DFT results

When RuPd (P$\bar{3}$m1) is calculated with DFT (r2SCAN), the ρ is 12.11 g/cm^3, the mean distance to the closest neighbouring atom is 2.638 Å, the cell length a is 2.734 Å, the c is 8.790 Å and the mean Pd-site bond distance (CN = 12) is 2.755 Å.
We ran DFT (r2SCAN) on Sr$_{2}$PdAgN (P4/mmm) and found that its ρ is 5.959 g/cm^3, its mean distance to the closest neighbouring atom is 2.523 Å, its cell length a is 5.316 Å, its c is 3.979 Å and its mean Pd-site bond distance (CN = 2) is 1.990 Å.
When ordered InSi$_{0.25}$Ge$_{0.75}$P (Cm) is calculated with DFT (r2SCAN), the ρ is 4.668 g/cm^3, the mean distance to the closest neighbouring atom is 2.465 Å, the cell length a is 20.47 Å, the cell parameter along the b axis is 4.093 Å, the c is 7.088 Å and the lattice parameter β (conventional cell) is 96.63 deg.
When ordered CaCdSi$_{0.5}$Ge$_{0.5}$ (Imma) is calculated with DFT (r2SCAN), the ρ is 4.787 g/cm^3, the mean distance to the closest neighbouring atom is 2.901 Å, the cell length a is 6.203 Å, the cell parameter along the b axis is 6.204 Å, the c is 14.63 Å and the average distance between Ge and its 9 nearest neighbours is 3.014 Å.